DFT results

According to r²SCAN, Ti6GaAs2 (P-62m) has an energy of formation of -0.8 eV per atom.

According to r²SCAN, ZrIrNiSi2 (I-4m2) has an energy of formation of -0.9 eV per atom.

According to r2SCAN+D4, Cs4AgAuPAs (Cm) (remark: doubtful: it includes the strain energy of another functional's geometry) has an energy of formation of -0.5 eV per atom.

At the GGA-PBEsol level, Co5Al2In (I4/mmm) shows an energy of formation of -0.1 eV per atom.

According to DFT-LDA, KYIn2I5Cl (P1) (remark: doubtful: it includes the strain energy of another functional's geometry) has an energy of formation of -1.4 eV per atom.

At the r²SCAN level, SrMg6InGa (P4mm) shows an energy of formation of -0.2 eV per atom.

According to PET-OMat-S (machine-learned potential), LaPt (Cmcm) has an energy of formation of -1.2 eV per atom. When it is measured, the formation enthalpy is -199 kJ/mol (298 K, high temperature calorimetry).

At the MS1 level, Sr2BaIn (P4mm) shows an energy of formation of -0.3 eV per atom.

At the PET-MAD-S 1.6 (machine-learned potential) level, Ca4N2HCl (R-3m) shows an energy of formation of -1.4 eV per atom.

According to r2SCAN+rVV10, In3Al2P4Sb (R3m) has an energy of formation of -0.4 eV per atom.

At the GGA-PBEsol level, Pb3STe2 (P-3m1) shows an energy of formation of -0.4 eV per atom.

At the DFT-LDA level, Ti6Sc2O (P-3m1) shows an energy of formation of -0.7 eV per atom.